Compound & Functional & Remark & log10 of the forward rate constant in s⁻¹ at 200 °C, per site at unit coverages & log10 of the forward rate constant in s⁻¹ at 300 °C, per site at unit coverages & log10 of the forward rate constant in s⁻¹ at 400 °C, per site at unit coverages \\
\hline
reaction Rh(Cp)* + O* → Rh(cyclo[CCHCHCHCH])* + OH* on Rh(100) & harmonic transition-state theory on rev-vdW-DF2 & this method missed its lab check on barriers & -1.3 & 1.0 & 2.6 \\